{"compound": "ordered W0.5Mo0.5S2", "system": "two-dimensional crystal, in-plane strain: +2.25%, biaxial", "method": "PET-OMat-S (machine-learned potential)", "lowest optical phonon at the zone centre (negative if imaginary) [cm⁻¹]": 137.8}
{"compound": "TiSiO4", "space_group": "F-43m, No. 216", "method": "DFT-PBEsol", "lowest optical phonon at the zone centre (negative if imaginary) [cm⁻¹]": 17.31, "mean electronic relative permittivity": 2.597, "long-wavelength refractive index (mean over directions)": 1.612, "birefringence (extraordinary less ordinary index)": 0.000}
{"compound": "HgCdSeTe", "space_group": "Pmm2, No. 25", "method": "PET-OMat-S (machine-learned potential)", "lowest optical phonon at the zone centre (negative if imaginary) [cm⁻¹]": 22.99}
{"compound": "rhombohedral GaF3", "system": "at the lattice parameters of AlF3", "method": "DFT-PBE", "lowest optical phonon at the zone centre (negative if imaginary) [cm⁻¹]": 154.4, "mean electronic relative permittivity": 2.350, "long-wavelength refractive index (mean over directions)": 1.533, "birefringence (extraordinary less ordinary index)": -0.009, "experiment": "unstrained GaF3 (R-3c): refractive index 1.457 (at 589 nm, only one index listed)"}
{"compound": "intermetallic NiAgCo2", "space_group": "P4mm, No. 99", "method": "SevenNet-0 (machine-learned potential)", "lowest optical phonon at the zone centre (negative if imaginary) [cm⁻¹]": 94.77}
{"compound": "scandium tantalum carbide ScTaC2", "space_group": "R-3m, No. 166", "system": "(0001)-plane biaxial strain: +1.6%, cell clamped out of plane", "method": "DFT-PBEsol", "lowest optical phonon at the zone centre (negative if imaginary) [cm⁻¹]": 179.2}
{"compound": "C7Si5", "space_group": "C2, No. 5", "method": "GFN1-xTB (tight binding)", "lowest optical phonon at the zone centre (negative if imaginary) [cm⁻¹]": 250.6}
{"compound": "calcium magnesium oxide Ca3MgO4", "space_group": "P4/mmm, No. 123", "method": "SevenNet-l3i5 (machine-learned potential)", "lowest optical phonon at the zone centre (negative if imaginary) [cm⁻¹]": -90.36}
{"compound": "ordered Hf0.5Zr0.5Se2", "space_group": "P21/m, No. 11", "method": "DFT-PBE", "lowest optical phonon at the zone centre (negative if imaginary) [cm⁻¹]": 42.27}
{"compound": "CdHgSSe", "space_group": "R3m, No. 160", "system": "-3% (0001) biaxial strain", "method": "PET-MAD-S 1.6 (machine-learned potential)", "lowest optical phonon at the zone centre (negative if imaginary) [cm⁻¹]": 24.25}
{"compound": "SnGeSTe", "space_group": "R3m, No. 160", "system": "-1.2% (0001) biaxial strain", "method": "DFT-PBEsol", "lowest optical phonon at the zone centre (negative if imaginary) [cm⁻¹]": 71.65}
{"compound": "ordered MgS0.5Se0.5", "space_group": "P-4m2, No. 115", "system": "-1.6% [001] uniaxial strain", "method": "DFT-PBEsol", "lowest optical phonon at the zone centre (negative if imaginary) [cm⁻¹]": 97.83, "mean electronic relative permittivity": 4.440, "long-wavelength refractive index (mean over directions)": 2.107, "birefringence (extraordinary less ordinary index)": 0.000}
{"compound": "yttrium scandium gallium nitride Y2ScGaN4", "space_group": "I4/mmm, No. 139", "method": "SevenNet-l3i5 (machine-learned potential)", "lowest optical phonon at the zone centre (negative if imaginary) [cm⁻¹]": -182.2}
{"compound": "AlGaPAs", "space_group": "Pmm2, No. 25", "method": "vdW-DF2", "lowest optical phonon at the zone centre (negative if imaginary) [cm⁻¹]": 102.0}
{"compound": "ZnGeN2", "space_group": "Ima2, No. 46", "method": "PET-OMat-S (machine-learned potential)", "lowest optical phonon at the zone centre (negative if imaginary) [cm⁻¹]": -167.9}
{"compound": "lithium oxide Li2O", "space_group": "Pn-3m, No. 224", "method": "DFT-PBEsol", "lowest optical phonon at the zone centre (negative if imaginary) [cm⁻¹]": -87.38}
{"compound": "rubidium cadmium antimonide RbCdSb", "space_group": "P4/nmm, No. 129", "system": "-1.2% (001) biaxial strain", "method": "PET-OMAD-S+D3(BJ) (machine-learned potential)", "lowest optical phonon at the zone centre (negative if imaginary) [cm⁻¹]": 40.29}
{"compound": "intermetallic Pd4Ag5Sn3", "space_group": "P3m1, No. 156", "method": "MACE-MPA-0 (machine-learned potential)", "lowest optical phonon at the zone centre (negative if imaginary) [cm⁻¹]": 31.40}
{"compound": "hexagonal diamond Sn", "space_group": "P63/mmc", "method": "DFT-PBE", "lowest optical phonon at the zone centre (negative if imaginary) [cm⁻¹]": 27.83}
{"compound": "intermetallic Cu2Al3", "space_group": "P-3m1, No. 164", "method": "DFT-PBE", "lowest optical phonon at the zone centre (negative if imaginary) [cm⁻¹]": 116.9}
{"compound": "wurtzite MgS", "space_group": "P63mc, No. 186", "method": "PET-OMat-S (machine-learned potential)", "lowest optical phonon at the zone centre (negative if imaginary) [cm⁻¹]": 87.24}
{"compound": "SnSSe", "space_group": "P-3m1, No. 164", "method": "optB88-vdW", "lowest optical phonon at the zone centre (negative if imaginary) [cm⁻¹]": 27.70}
{"compound": "cobalt gold telluride CoAuTe4", "space_group": "P21/c, No. 14", "method": "PET-OMat-S (machine-learned potential)", "lowest optical phonon at the zone centre (negative if imaginary) [cm⁻¹]": 29.59}
{"compound": "Ba2FeTaO6", "space_group": "P4/mmm", "method": "PET-OMat-S (machine-learned potential)", "remark": "not the ground state", "lowest optical phonon at the zone centre (negative if imaginary) [cm⁻¹]": 57.44}